Task: estimate the r2SCAN result for orthorhombic RaFe2OS2 (Pmmn, no. 59).
Answer: nearest neighbours (Fe–O) 1.86 Å, nearest neighbours (Fe–S) 2.30 Å and nearest neighbours (Ra–O) 2.73 Å

Task: estimate the r2SCAN result for cubic ordered Cu2In0.5Al0.5 (F-43m, no. 216).
Answer: bulk modulus 132 GPa

Task: estimate the r²SCAN+U result for monoclinic TlNpVO6 (C2, no. 5).
Answer: nearest neighbours (V–O) 1.70 Å, nearest neighbours (Np–O) 1.77 Å and nearest neighbours (Tl–O) 2.84 Å

Q: What does r2SCAN give for Lu2Te4O11 (C2/c)?
A: The elastic constant (C46) is -15.5 GPa.

Q: What does r²SCAN+rVV10 give for monoclinic C10H16Ag2Br4N4 (P21/c, no. 14)?
A: The energy above hull is 219 meV/atom, the cohesive energy is 4.23 eV/atom and the density is 2.77 g/cm³.

Q: What does r2SCAN give for hexagonal Ga5O7(OH) (P63mc, no. 186)?
A: The shear modulus is 81.8 GPa, the Young's modulus is 215 GPa, the Poisson ratio is 0.32, the density is 5.96 g/cm³, the hydrostatic bulk modulus is 193 GPa and the universal anisotropy index is 0.57.

Task: estimate the r²SCAN+rVV10 result for Ta2PtTe6 (C2/m).
Answer: states at the Fermi level 0.49 per eV per atom

Task: estimate the r2SCAN result for Sr2CaYS4 (P2/m).
Answer: bulk modulus 65 GPa

Q: What does r²SCAN+rVV10 give for C16H10ClNO2 (P-1)?
A: The quadrupole coupling size (Cl) is 70.6 MHz and the highest NQR line (Cl) is 35.5 MHz.

Q: What does r2SCAN give for tetragonal Ni5InSi (P4/mmm, no. 123)?
A: The formation energy is -0.20 eV per atom.

Task: estimate the r²SCAN+rVV10 result for monoclinic Cr2Se9 (C2/c, no. 15).
Answer: mean Bader basin volume (Cr) 10.2 Å³ and mean Bader basin volume (Se) 28.3 Å³

Task: estimate the r2SCAN result for tetragonal Sc2MgAu (P4/mmm, no. 123).
Answer: width of hyperbolic range 0.08 eV and mean interband ε2 from 800 to 2500 nm 38

Q: What does r²SCAN+rVV10 give for monoclinic BaSr2CdBr8 (P2/m, no. 10)?
A: The field gradient Vzz (Ba) is 7.19 ×10²¹ V/m², the field gradient's asymmetry (Ba) is 0.47, the quadrupole coupling size (Ba) is 41.0 MHz, the highest NQR line (Ba) is 21.3 MHz, the field gradient Vzz (Sr) is 1.92 ×10²¹ V/m² and the field gradient's asymmetry (Sr) is 0.34.

Q: What does r2SCAN give for MgZn2(AsO4)2 (P21/c)?
A: The electrons per atom (filled shells, Zn 3d) is 9.9, the band centre from the valence band top (filled shells, Zn 3d) is -3.89 eV, the electrons per atom (filled shells, As 4s) is 0.5, the band centre from the valence band top (filled shells, As 4s) is -8.57 eV, the electrons per atom (filled shells, As 4p) is 1.2 and the band centre from the valence band top (filled shells, As 4p) is -4.67 eV.

Task: estimate the r2SCAN result for the 99Ru Mössbauer parameters of hexagonal Ca3RuN3 (P63/m, no. 176).
Answer: isomer shift against Ru metal (Ru) 0.34 mm/s, quadrupole coupling (Ru) 0.31 mm/s, field gradient Vzz (Ru) 3.97 ×10²¹ V/m² and field gradient's asymmetry (Ru) 0.40

Task: estimate the r2SCAN result for monoclinic KZr(HPO4)(PO4) (P2/c, no. 13).
Answer: field gradient Vzz (Zr) -1.15 ×10²¹ V/m², field gradient's asymmetry (Zr) 0.34, quadrupole coupling size (Zr) 4.90 MHz, highest NQR line (Zr) 1.44 MHz, field gradient Vzz (H) 1.66 ×10²¹ V/m² and field gradient's asymmetry (H) 0.16

Q: What does r²SCAN+rVV10 give for Ba6NiPt2 (C2/m)?
A: The interband ε2 (0.5 eV) is 36, the interband ε2 (0.75 eV) is 22, the interband ε2 (1 eV) is 17, the interband ε2 (1.25 eV) is 13, the interband ε2 (1.5 eV) is 13 and the interband ε2 (2 eV) is 8.0.

Task: estimate the r2SCAN result for LaFeNiP2 (I-4m2).
Answer: formation energy -1.01 eV per atom

Q: What does r2SCAN give for cubic VMnFe2 (F-43m, no. 216)?
A: The log moment slope with log volume is 1.14 and the hydrostatic bulk modulus is 141 GPa.

Task: estimate the r2SCAN result for monoclinic AcTcO4Br (C2/m, no. 12).
Answer: sizes of spin moments (with spin-orbit coupling, Tc) 0.40 μB

Task: estimate the r2SCAN result for orthorhombic SrLa3Ru (Cmmm, no. 65).
Answer: calculated band gap 0.00 eV

Q: What does r2SCAN give for the 99Ru Mössbauer parameters of orthorhombic WRuRhIr (Pmmm, no. 47)?
A: The isomer shift against Ru metal (Ru) is -0.08 mm/s, the quadrupole coupling (Ru) is -0.14 mm/s, the field gradient Vzz (Ru) is -1.87 ×10²¹ V/m² and the field gradient's asymmetry (Ru) is 0.82.

Q: What does r2SCAN give for tetragonal Y2CoAl8 (P4/mmm, no. 123)?
A: The interband ε2 (3 eV) is 20 and the interband ε2 (5 eV) is 9.4.

Q: What does r2SCAN give for cubic Sc12Ni6Ge (Im-3, no. 204)?
A: The states at the Fermi level is 1.16 per eV per atom.

Task: estimate the r2SCAN result for Y6CoPd2 (P21/c).
Answer: resistivity times mean free path along worst axis 35.2 ×10⁻¹⁶ Ω m²

Q: What does r2SCAN give for monoclinic Hf3Rh2Pd2 (C2/m, no. 12)?
A: The plasma frequency is 3.22 eV, the rms Fermi velocity is 3.73 ×10⁵ m/s, the resistivity times mean free path is 19.3 ×10⁻¹⁶ Ω m², the lowest plasma frequency is 2.92 eV, the highest plasma frequency is 3.57 eV and the resistivity times mean free path along best axis is 15.5 ×10⁻¹⁶ Ω m².

Q: What does r2SCAN give for orthorhombic Ca2Ir3In5 (Cmc21, no. 36)?
A: The resistivity times mean free path along worst axis is 61.3 ×10⁻¹⁶ Ω m².

Q: What does r2SCAN give for cubic Y4MgAu (F-43m, no. 216)?
A: The mean Bader charge (Y) is 1.04 e, the mean Bader charge (Mg) is -1.13 e and the mean Bader charge (Au) is -2.76 e.

Task: estimate the r²SCAN shifted to the HSE06 gap result for Ba3In2(PO4)4 (P21/c).
Answer: refractive index at long wavelengths 1.69, electronic permittivity 2.86, refractive index at 589 nm 1.71, birefringence at long wavelengths 0.008, birefringence at 589 nm 0.008 and Abbe number 66

Q: What does r²SCAN+rVV10 give for triclinic C16H12BrN3S (P-1, no. 2)?
A: The volume is 10.5 Å³ per atom.

Task: estimate the r2SCAN result for tetragonal La2Zn4GaSi3 (P-4m2, no. 115).
Answer: plasma frequency 3.99 eV, rms Fermi velocity 7.53 ×10⁵ m/s, resistivity times mean free path 24.8 ×10⁻¹⁶ Ω m², lowest plasma frequency 2.49 eV, highest plasma frequency 4.56 eV and resistivity times mean free path along best axis 19.9 ×10⁻¹⁶ Ω m²

Q: What does r2SCAN give for orthorhombic La2Pt4Ga3 (Cmce, no. 64)?
A: The field gradient Vzz (La) is 3.58 ×10²¹ V/m², the field gradient's asymmetry (La) is 0.64, the quadrupole coupling size (La) is 17.8 MHz and the highest NQR line (La) is 3.65 MHz.